DFT results

At the r2SCAN+U level, Ti3NbV2(PO4)6 [R3] shows an electron DOS effective mass of 12 m0, an effective density of states in the conduction band at 300 K of 1.1e+21 per cm³, an energy separation to the next conduction band of the same spin of 0.20 eV, a hole density-of-states effective mass of 16 m0, an effective valence band density of states (300 K) of 1.6e+21 per cm³ and a separation of the two highest valence bands in the VBM spin channel of 0.03 eV.
At the r2SCAN shifted to the HSE06 gap level, rhombohedral Ba4HfO6 [R-3c] shows a static refractive index n(0) of 1.96, an optical permittivity ε_opt of 3.84, a real refractive index (589 nm) of 2.00, a long-wavelength Δn of 0.032, a birefringence at 589 nm of 0.035 and a V-number of 34.